Calculated properties

monoclinic SnV2S6 in C2/m, monoclinic by r2SCAN+D3(BJ) → average nearest-neighbor distance around V (CN = 6) 2.387 Å